Calculated properties

| crystal | case | functional | remark | result |
|---|---|---|---|---|
| TiN(100) (clean surface) | reaction [C5H7O2]* + Mo(PhEt)2 → [C5H7O2]Mo(PhEt)* + PhEt (Mo(PhEt)2 = bis(ethylbenzene)molybdenum) at a full inhibitor layer of acetylacetone (enol) (bound by Hacac → C5H7O2* + ½ H2; 3.4 per nm²), less one molecule per cell,, supercell area 1.78 nm², p<sub>gas</sub> = 10 Pa | transition-state theory on optB88-vdW//r2SCAN+rVV10 | not checked against measurements; from a constrained structure, not a true saddle; its electronic state is in doubt; with estimated vibrations | log10 of the forward rate constant from the adsorbed state (s⁻¹) at 250 °C -15.1 |
| clean W(110) | reaction [CH2O]* + HfI4 → I* + [CH2O]HfI3* at a full inhibitor layer of trimethoxy(propyl)silane (bound by Si(nPr)(OMe)3 → SiC5H13O2* + CH2O* + ½ H2; 2.0 per nm²), supercell area 1.48 nm², p<sub>gas</sub> = 10 Pa | transition-state theory on optB88-vdW//r2SCAN+rVV10 | not checked against measurements; from a constrained structure, not a true saddle; the true top may be higher; with estimated vibrations | log10 of the forward rate constant from the adsorbed state (s⁻¹) at 250 °C 3.9 |
| a-SiO<sub>2</sub> slab with 4.1 surface OH per nm² | reaction Ru(C6H6)(chd) → Ru(C6H6)* + chd (Ru(C6H6)(chd) = (benzene)(1,3-cyclohexadiene)ruthenium) at a full inhibitor layer of bis(dimethylamino)dimethylsilane (bound by SiMe2(NMe2)2 + H* → SiC4H12N* + C2H7N; 2.1 per nm²), supercell area 1.45 nm², p<sub>gas</sub> = 10 Pa | transition-state theory on ωB97M-V//r2SCAN+rVV10 | not checked against measurements; from a constrained structure, not a true saddle; includes a rearrangement of the surface; one patch of a glass that a learned potential made; the constraint may raise the top; the products lie above the transition state; the slab has a lower form; with estimated vibrations | log10 of the forward rate constant from the adsorbed state (s⁻¹) at 250 °C -19.9 |
| a-HfO<sub>2</sub> slab with 6.7 surface OH per nm² | reaction C3H9Si* + H2O → C3H10OSi + H* at a full inhibitor layer of chlorotrimethylsilane (bound by SiMe3Cl + H* → SiC3H9* + HCl; 2.5 per nm²), supercell area 1.19 nm², p<sub>gas</sub> = 10 Pa | transition-state theory on HSE06-D3(BJ)//r2SCAN+rVV10 | r2SCAN+rVV10 missed its lab check on layers' densities and losses; one patch of a glass that a learned potential made; with estimated vibrations | log10 of the forward rate constant from the adsorbed state (s⁻¹) at 250 °C -7.1 |
| a-Si<sub>3</sub>N<sub>4</sub> with 4.3 NH<sub>2</sub>/nm² and 4.3 NH/nm² | reaction MoOF4 → MoOF3* + F* at a full inhibitor layer of acetic acid (bound by AcOH + NH2* → C2H3O2* + NH3; 4.3 per nm²), less one molecule per cell,, supercell area 1.16 nm², p<sub>gas</sub> = 10 Pa | transition-state theory on HSE06-D3(BJ)//r2SCAN+rVV10 | not checked against measurements; from a constrained structure, not a true saddle; its edge-sharing tetrahedra may be unusually reactive; one patch of a glass that a learned potential made; the slab has a lower form; the true top may be higher; with estimated vibrations | log10 of the forward rate constant from the adsorbed state (s⁻¹) at 400 °C 4.7 |
| clean Ru(0001) | reaction Hf(NEtMe)4 → Hf(NEtMe)3* + NEtMe* (Hf(NEtMe)4 = tetrakis(ethylmethylamido)hafnium) at a full inhibitor layer of butanethiol (bound by BuSH → C4H9S* + ½ H2; 5.7 per nm²), supercell area 1.57 nm², p<sub>gas</sub> = 10 Pa | transition-state theory on rev-vdW-DF2//r2SCAN+rVV10 | not checked against measurements; a surface atom is drawn up, over an unknown barrier; from a constrained structure, not a true saddle; the top may be a constrained point on the way into the layer; with estimated vibrations | log10 of the forward rate constant from the adsorbed state (s⁻¹) at 250 °C -62.5 |
| Cl/Si(100)-(2×1) at one Cl per dimer atom | reaction B2H6 → B2H5* + H* (opening one of the surface's Si-Si bonds), supercell area 1.18 nm², p<sub>gas</sub> = 10 Pa | transition-state theory on HSE06-D3(BJ)//r2SCAN+rVV10 | r2SCAN+rVV10 missed its lab check on sticking probabilities; with estimated vibrations | log10 of the forward rate constant from the adsorbed state (s⁻¹) at 250 °C -12.0 |
| a-Al<sub>2</sub>O<sub>3</sub> slab with 7.2 surface OH per nm² | reaction [C2H2N3]H* + MoCl5 → [C2H2N3]MoCl4* + HCl at a full inhibitor layer of 1,2,4-triazole (bound by triazole + OH* → C2H2N3* + H2O; 2.7 per nm²), supercell area 1.11 nm², p<sub>gas</sub> = 10 Pa | transition-state theory on HSE06-D3(BJ)//r2SCAN+rVV10 | not checked against measurements; one patch of a glass that a learned potential made; the slab has a lower form; with estimated vibrations | log10 of the forward rate constant from the adsorbed state (s⁻¹) at 400 °C -9.2 |
| a-Si<sub>2</sub>N<sub>2</sub>O (NH<sub>2</sub>: 1.7 nm⁻², OH: 3.4 nm⁻², NH: 3.4 nm⁻²) | reaction N-H* + RuO4 → N-RuO3(OH)*, supercell area 1.18 nm², p<sub>gas</sub> = 10 Pa | transition-state theory on rev-vdW-DF2//r2SCAN+rVV10 | this method missed its lab check on sticking probabilities; an electron probably moves on adsorption; its edge-sharing tetrahedra may be unusually reactive; one patch of a glass that a learned potential made; the slab has a lower form; with estimated vibrations | log10 of the forward rate constant from the adsorbed state (s⁻¹) at 250 °C 0.5 |
| clean Cu(111) | reaction HfCp(NMe2)3 → Hf(C5H5)(NMe2)2* + NMe2* (HfCp(NMe2)3 = (cyclopentadienyl)tris(dimethylamido)hafnium) at a full inhibitor layer of diethyl sulfide (bound by Et2S → C4H9S* + ½ H2; 2.7 per nm²), supercell area 1.48 nm², p<sub>gas</sub> = 10 Pa | transition-state theory on optB88-vdW//r2SCAN+rVV10 | not checked against measurements; the inhibitors move aside, over an unknown barrier; with estimated vibrations | log10 of the forward rate constant from the adsorbed state (s⁻¹) at 250 °C -15.5 |
| a-TiO<sub>2</sub> slab with 4.1 surface OH per nm² | reaction C4H12NSi* + H2O → C4H13NOSi + H* at a full inhibitor layer of bis(dimethylamino)dimethylsilane (bound by SiMe2(NMe2)2 + H* → SiC4H12N* + C2H7N; 2.0 per nm²), supercell area 1.46 nm², p<sub>gas</sub> = 10 Pa | transition-state theory on HSE06-D3(BJ)//r2SCAN+rVV10 | r2SCAN+rVV10 missed its lab check on layers' densities and losses; one patch of a glass that a learned potential made; with estimated vibrations | log10 of the forward rate constant from the adsorbed state (s⁻¹) at 250 °C 0.7 |